Task: estimate the r²SCAN result for Ta on C's site in Si2CN4 [Aea2] (remark: the spin is unsure).
Answer: on-site magnetic moment of Ta in the +2 charge state, integrated over the PAW sphere -0.15 Bohr magnetons, on-site magnetic moment of Ta in the 0 charge state, integrated over the PAW sphere 0.06 Bohr magnetons and on-site magnetic moment of Ta in the -2 charge state, integrated over the PAW sphere 0.04 Bohr magnetons